Computed values

## the second intermediate in the aqueous cleavage of the Si-N bond of SiF3-N(SiH3)2 (a cluster model of silicon nitride) by acid hydrolysis with H3O⁺, 3 further explicit waters, etchant at 1 mol/L, associative path; at this point: adduct
B3LYP-D4/C-PCM results
d(Si–N) for the bond to the leaving group: 1.731 Å
Si-O bond length (entering group): 1.692 Å
angle subtended at the central atom by the added group and the leaving group: 123 °

## gas-phase reaction Si(CH3)2(N(CH3)2)2 + B(OH)(OSiH3)2 → Si(CH3)2(N(CH3)2)(OB(OSiH3)2) + HN(CH3)2, second reactant: a molecular model of boron's hydroxyl; surface modeled: silica
ωB97X-D3(BJ) results
internuclear separation of the reacting Si–N bond in the first reactant: 1.73 Å
Mayer bond order in reactant 1 of the Si–N bond involved in the reaction: 1.09
first reactant's Hirshfeld charge on silicon: 0.43 e
reacting H-O bond distance in reactant 2: 0.96 Å
Mayer bond index for the H-O bond that reacts in the second reactant: 0.91

## the second transition state in the aqueous cleavage of the Si-N bond of Si(NH2)2F-NH2 (a cluster model of silicon nitride) by HF with H3O⁺, 3 further explicit waters, etchant at 1 mol/L, its parts already together, associative path; at this point: Si-O forms
B3LYP-D4/C-PCM results
d(Si–N) for the bond to the leaving group: 1.921 Å
magnitude of the unstable-mode frequency: 106 cm^-1
bond-forming Si–O distance: 2.576 Å
∠(incoming group···central atom–leaving group): 90 °

## the second transition state in the aqueous cleavage of the Si-N bond of Si(NH2)3-N(CH3)2 (a cluster model of SiCN) by F⁻, 3 further explicit waters, etchant at 1 mol/L, associative path; at this point: H transfer
B3LYP-D4/C-PCM results
d(Si–N) for the bond to the leaving group: 1.936 Å
magnitude of the unstable-mode frequency: 969 cm^-1